First-principles data

When Mg1 N1 O1 Y1 (Pmc2₁) is calculated with r2SCAN meta-GGA, the min. optical phonon freq. at Γ (imag. as negative) is 111.0 cm-1, the average high-frequency dielectric constant is 4.568 and the long-wavelength refractive index n_∞ averaged over polarisation directions is 2.137.
When Al2 In1 N1 P2 (I4̄m2) is calculated with PET-OMat-S (machine-learned potential), the polycrystalline shear modulus in the Voigt-Reuss-Hill approximation is 43.75 GPa, the E_VRH is 113.2 GPa, the C11 is 164.3 GPa, the C12 is 52.74 GPa, the C13 is 72.15 GPa and the C33 is 109.7 GPa.